DFT results

La2Sc8AlInN12 (space group C2/m) was studied in rev-vdW-DF2 (remark: doubtful: it includes the strain energy of another functional's geometry), where its excess enthalpy over a mechanical mixture of C2/m LaSc4InN6 and C2/m LaSc4AlN6 equals 2.706 meV atom⁻¹.